Computed values

[SevenNet-l3i5 (machine-learned potential)] CoPd₂Ni (No. 25), (110) surface plane, 6.4 Å thin film: surface energy per unit area = 1.28 J m⁻²
[PET-OMAD-S (machine-learned potential)] C49 HfGe₂, (001) surface plane, 9.4 Å thin film: surface energy per unit area = 1.37 J m⁻²